Computed values

amorphous SiOCN with 11 at.% H (Si₄₀O₄₀N₁₈C₁₀H₁₄ model), reaction Si-O + HBr → Si-Br + H-O of one molecule with one Si-O bond, single representative site, bond length 1.61 Å, bond angle 152° at the leaving O, nearest neighbors 2 O, 1 N and 1 C for the attacked Si and 2 Si for the leaving O | transition-state theory on r2SCAN+rVV10 (remark: not checked against measurements; the glass is a bond-switching model; the attacked bond doesn't fully break; no tunnelling or back reaction) | log10 of the prefactor in s⁻¹ (including the zero-point term, 25 °C) 10.5 | log10 of the rate constant in s⁻¹ (once the molecule is beside the bond, 400 °C) -6.1 | log10 of the rate per bond in s⁻¹ (in equilibrium with the gas at 1 bar, 400 °C) -9.4 | log10 of the prefactor in s⁻¹ (including the zero-point term, 400 °C) 11.3 | log10 of the rate constant in s⁻¹ (once the molecule is beside the bond, 900 °C) 1.5 | log10 of the rate per bond in s⁻¹ (in equilibrium with the gas at 1 bar, 900 °C) -3.0
vitreous GeS₂, reaction Ge-S + NH3 → Ge-NH2 + H-S of one molecule with one Ge-S bond, for one representative 2.23 Å Ge–S bond, attacked Ge coordinated by 4 S, leaving S by 2 Ge, Ge–S–Ge angle 109° | transition-state theory on r2SCAN+rVV10 (remark: not checked against measurements; a learned potential made the glass; a higher saddle may lie on the way; no tunnelling or back reaction) | log10 of the prefactor in s⁻¹ (including the zero-point term, 25 °C) 15.1 | log10 of the rate constant in s⁻¹ (once the molecule is beside the bond, 400 °C) 7.6 | log10 of the rate per bond in s⁻¹ (in equilibrium with the gas at 1 bar, 400 °C) -1.7 | log10 of the prefactor in s⁻¹ (including the zero-point term, 400 °C) 14.0 | log10 of the rate constant in s⁻¹ (once the molecule is beside the bond, 900 °C) 10.1 | log10 of the rate per bond in s⁻¹ (in equilibrium with the gas at 1 bar, 900 °C) 1.5
vitreous ZnSnO₃, reaction Sn-O + H2 → Sn-H + H-O of one molecule with one Sn-O bond, local environment of one typical 2 Å bond: 5 O around the attacked Sn, 2 Sn and 1 Zn around the leaving O, whose remaining bonds make 126° and 132° with that bond | transition-state theory on r2SCAN+rVV10 (remark: not checked against measurements; a learned potential made the glass; reducing the cations instead may be far more favourable; the attacked bond doesn't fully break; no tunnelling or back reaction) | log10 of the prefactor in s⁻¹ (including the zero-point term, 25 °C) 13.8 | log10 of the prefactor in s⁻¹ (including the zero-point term, 400 °C) 13.1 | log10 of the prefactor in s⁻¹ (including the zero-point term, 900 °C) 12.8
a-C:H network whose H atomic fraction is 36% (represented by C₉₆H₅₄), reaction C=C + NH3 → C(NH2)-CH of one molecule with one C=C bond, at one 1.36 Å bond picked for a low transition state, with the attacked C bonded to 3 C, and the double bond's other C to 3 C at angles of 117° and 124° to the bond | transition-state theory on r2SCAN+rVV10 (remark: not checked against measurements; the glass is a bond-switching model; no tunnelling or back reaction) | log10 of the prefactor in s⁻¹ (including the zero-point term, 900 °C) 12.4
a-SiO₂ (normal density, bond-switching model), reaction Si-O + H2 → Si-H + H-O of one molecule with one Si-O bond, for one representative 1.61 Å Si–O bond, attacked Si coordinated by 4 O, leaving O by 2 Si, Si–O–Si angle 146° | transition-state theory on r2SCAN+rVV10 (remark: not checked against measurements; the glass is a bond-switching model; no tunnelling or back reaction) | log10 of the prefactor in s⁻¹ (including the zero-point term, 900 °C) 11.7
amorphous hydrogenated silicon carbide (a-SiC:H) containing 42 at.% hydrogen (Si₄₀C₄₄H₆₀ model), reaction Si-Si + CH3OH → Si-OCH3 + H-Si of one molecule with one Si-Si bond, at a 2.4 Å bond chosen for low transition-state and product energies, attacked Si: 3 C + 1 Si, leaving Si: 3 C + 1 Si at 96°, 101° and 118° to the bond | transition-state theory on r2SCAN+rVV10 (remark: not checked against measurements; the glass is a bond-switching model; no tunnelling or back reaction) | log10 of the prefactor in s⁻¹ (including the zero-point term, 900 °C) 12.8
BSG oxide with a 4:15 B-to-Si atomic ratio (simulation cell Si₃₀B₈O₇₂), reaction B-O + HCl → B-Cl + H-O of one molecule with one B-O bond, attack on B in one BO3 unit, breaking a representative 1.37 Å bond to the O that bridges 1 B and 1 Si at 131° | transition-state theory on r2SCAN+rVV10 (remark: not checked against measurements; the glass is a bond-switching model; the highest of 2 saddles; no tunnelling or back reaction) | log10 of the prefactor in s⁻¹ (including the zero-point term, 25 °C) 12.3 | log10 of the rate constant in s⁻¹ (once the molecule is beside the bond, 400 °C) 4.6 | log10 of the rate per bond in s⁻¹ (in equilibrium with the gas at 1 bar, 400 °C) -1.3 | log10 of the prefactor in s⁻¹ (including the zero-point term, 400 °C) 12.2 | log10 of the rate constant in s⁻¹ (once the molecule is beside the bond, 900 °C) 7.8 | log10 of the rate per bond in s⁻¹ (in equilibrium with the gas at 1 bar, 900 °C) 1.5
amorphous SiO2 with one OH group to six Si (modelled as Si36O75H6), reaction Si-OH + H2S → Si-SH + H2O of one molecule with one Si-OH bond, at one 1.61 Å bond picked as typical, with the attacked Si bonded to 4 O, and the leaving O to 1 H and 1 Si at an angle of 117° to the bond | transition-state theory on r2SCAN+rVV10 (remark: not checked against measurements; the glass is a bond-switching model; the highest of 2 saddles; a higher saddle may lie on the way; no tunnelling or back reaction) | log10 of the prefactor in s⁻¹ (including the zero-point term, 25 °C) 11.3 | log10 of the rate constant in s⁻¹ (once the molecule is beside the bond, 400 °C) -1.9 | log10 of the rate per bond in s⁻¹ (in equilibrium with the gas at 1 bar, 400 °C) -8.1 | log10 of the prefactor in s⁻¹ (including the zero-point term, 400 °C) 11.8 | log10 of the rate constant in s⁻¹ (once the molecule is beside the bond, 900 °C) 4.1 | log10 of the rate per bond in s⁻¹ (in equilibrium with the gas at 1 bar, 900 °C) -2.4
Si₂₈B₆P₄O₇₅ glass (a borophosphosilicate with Si, B and P in the atomic proportions 14:3:2), reaction B-O + CH3OH → B-OCH3 + H-O of one molecule with one B-O bond, attack on B with 3 O ligands, at one bond of length 1.38 Å selected for a low TS, leaving O attached to 1 B and 1 Si at 127° relative to the bond | transition-state theory on r2SCAN+rVV10 (remark: not checked against measurements; the glass is a bond-switching model; no tunnelling or back reaction) | log10 of the prefactor in s⁻¹ (including the zero-point term, 25 °C) 14.4 | log10 of the rate constant in s⁻¹ (once the molecule is beside the bond, 400 °C) 5.9 | log10 of the rate per bond in s⁻¹ (in equilibrium with the gas at 1 bar, 400 °C) 1.9 | log10 of the prefactor in s⁻¹ (including the zero-point term, 400 °C) 13.3 | log10 of the rate constant in s⁻¹ (once the molecule is beside the bond, 900 °C) 8.7 | log10 of the rate per bond in s⁻¹ (in equilibrium with the gas at 1 bar, 900 °C) 3.0
Si₄₂C₁₀O₆₄ model of amorphous silicon oxycarbide containing 9 at.% carbon and no hydrogen, reaction Si-O + HBr → Si-Br + H-O of one molecule with one Si-O bond, one bond chosen as representative, 1.67 Å long, coordination 3 O + 1 C at the attacked Si and 2 Si at the leaving O, angle at that O 131° | transition-state theory on r2SCAN+rVV10 (remark: not checked against measurements; the glass is a bond-switching model; no tunnelling or back reaction) | log10 of the prefactor in s⁻¹ (including the zero-point term, 900 °C) 11.3
vitreous GeSe₂, reaction Ge-Se + H2S → Ge-SH + H-Se of one molecule with one Ge-Se bond, for one representative 2.39 Å Ge–Se bond, attacked Ge coordinated by 4 Se, leaving Se by 2 Ge, Ge–Se–Ge angle 80° | transition-state theory on r2SCAN+rVV10 (remark: not checked against measurements; a learned potential made the glass; no tunnelling or back reaction) | log10 of the prefactor in s⁻¹ (including the zero-point term, 900 °C) 12.6